Crystal  Symmetry  System  Functional  Density of states within about 0.4 eV of the Fermi level [states/eV per atom]
Cu₄PdTa  F4̄3m, No. 216  V_Pd⁰ defect, supercell size: 24 atoms  DFT-PBEsol  0.497